Computed values

Q: What does HSE06 + one-dimensional multiphonon theory give for the N–O complex (N_Si–O_i) in diamond cubic elemental silicon (net spin 1 μB at charge 0 and 0 μB at charge -1) (remark: from an extrapolated curve; other routes probably dominate; such values missed their lab check badly, and real capture can be far faster)?
A: The direct multiphonon-emission cross section for valence-band hole capture at 300 K, q = -1 is 1.8e-18 cm², the direct multiphonon-emission cross section for valence-band hole capture at 150 K, q = -1 is 2.6e-20 cm², the direct multiphonon-emission cross section for valence-band hole capture at 450 K, q = -1 is 2e-17 cm², the C_p (300 K, direct multiphonon capture, defect charge q = -1 before capture) is 2.7e-11 cm³/s and the E_a of the hole-capture cross-section σ_p(T) around 300 K (initial charge state q = -1) is 0.16 eV.

Task: estimate the r2SCAN + one-dimensional multiphonon theory with HSE06 coupling result for the Si–H complex (Si_Al–H_i) in sapphire (aluminum(III) oxide) (net spin 1 μB at charge +1 and 0 μB at charge 0, in a metastable form at charge +1) (remark: one charge is never the lowest (negative U); such values missed their lab check badly, and real capture can be far faster).
Answer: direct multiphonon-emission cross section for valence-band hole capture at 300 K, q = 0 3.4e-17 cm²